Ru_2/α-cristobalite SiO₂(101), F coverage 4.9 per nm² (lowest form found, unreacted with the surface) was studied in rev-vdW-DF2 (remark: the same calculation in r2SCAN+rVV10 missed its lab check; rests on an intact structure that is metastable against reacting with the surface), where its E_form per atom (vs. bulk metal) equals 5.03 eV and its E_b/n relative to isolated gas-phase atoms (positive = bound) equals 2.13 eV.
Within r²SCAN+rVV10, a 5-atom Cu cluster on TiN(111), with a full layer of O in the places of the next N, and H on one O in three (lowest form found, unreacted with the surface) (remark: this method missed its lab check; an idealized termination) is found to have an E_form per atom (vs. bulk metal) of 1.60 eV, an E_b/n relative to isolated gas-phase atoms (positive = bound) of 2.54 eV and an energy to split into supported clusters of 3 and 2 atoms of 1.89 eV.
Co_5 on Si(111):CH₃, one CH₃ per outermost Si atom (lowest form found, unreacted with the surface) was studied in r²SCAN+rVV10 (remark: this method missed its lab check; may include a change of the surface itself; an atom lies within the surface; rests on an intact structure that is metastable against reacting with the surface; the reference is hcp Co, though this method puts fcc lower), where its E_form per atom (vs. bulk metal) equals 2.07 eV.
Al_3 cluster adsorbed on a freestanding MoS₂ monolayer with a top-side S vacancy concentration of 1/16 (lowest form found, unreacted with the surface) was studied in DFT (PBEsol) (remark: the same calculation in r2SCAN+rVV10 missed its lab check; a much lower form may have been missed; a cluster changed between flat and heaped in this method; the flat form isn't level), where its E_form per atom (vs. bulk metal) equals 0.68 eV and its E_b/n relative to isolated gas-phase atoms (positive = bound) equals 3.13 eV.